Calculated properties

We ran B3LYP-D4/C-PCM on the second transition state in the aqueous cleavage of the Si-C bond of Si(OH)2F-CH2SiH3 (a cluster model of SiC or SiCO) by H3PO4 (3 further explicit waters, etchant at 1 mol/L, associative path; at this point: Si-C breaks and 2 H transfers) and found that its Si–C distance to the leaving group is 1.986 Å and its imaginary frequency magnitude is 1221 1/cm.